Simulation summary

Nb4Mo8Ir3Rh (Cm) / HSE06 / theoretical energy band gap 0.00 eV
Sr2AgBi (Fm-3m), (110) surface, 5.6 Å film / HSE06 / theoretical energy band gap 0.26 eV
Ni4Pt4Fe (I4/mmm), (110) surface, t_film = 11.1 Å / PBEsol+DMFT / theoretical energy band gap 0.00 eV
Pt4Ni5 (I4/mmm), (100) surface, 11.7 Å film / HSE06 / theoretical energy band gap 0.00 eV
WMoGe4 (P4/mmm), (110) surface, 7.0 Å film / HSEsol / theoretical energy band gap 0.00 eV
PtRu6 (C2/m), (100) surface, t_film = 13.3 Å / r2SCAN / theoretical energy band gap 0.00 eV
Mo4Nb (I4/m), (100) surface, t_film = 3.5 Å / HSE06 / theoretical energy band gap 0.00 eV
ZnCaGe (P63/mmc), (11-20) surface, t_film = 8.5 Å / r2SCAN / theoretical energy band gap 0.36 eV
NiSrSiN (P4/nmm), (100) surface, t_film = 7.5 Å / LDA / theoretical energy band gap 0.00 eV
Zn2PdAgTi8 (I4/mmm) / HSE06 / theoretical energy band gap 0.00 eV
AlZn2La3 (P4/mmm), (110) surface, t_film = 5.2 Å / PBEsol / theoretical energy band gap 0.00 eV
ScSbS3 (P21/m) / HSE06+D3 / theoretical energy band gap 1.33 eV
TlRbI2 (R-3m), (10-10) surface, t_film = 4.3 Å / HLE16 / theoretical energy band gap 3.05 eV
Zn3Cd2S2Se3 (Imm2), (100) surface, t_film = 8.0 Å / HISS / theoretical energy band gap 2.98 eV
GaB4As5 (Imm2), (100) surface, t_film = 3.5 Å / r2SCAN / theoretical energy band gap 1.61 eV
Zn6S5Te (C2) / HSE06 / theoretical energy band gap 2.70 eV